Simulation summary

| formula | space group | theory | result |
|---|---|---|---|
| Li5VO(PO4)2 | Ibam, orthorhombic | r2SCAN+U | saturation magnetic polarisation J_s 0.14 T |
| FeCo2 | I4/mmm, tetragonal | r²SCAN | saturation magnetic polarisation J_s 2.26 T; spin polarization P at the Fermi energy -58 % |
| Ba2Mn5Ge4 | C2/m | r²SCAN | saturation magnetic polarisation J_s 0.17 T; spin polarization P at the Fermi energy 29 % |
| Cs2MnNb6Cl18 | R-3 | r2SCAN+U | saturation magnetic polarisation J_s 0.089 T |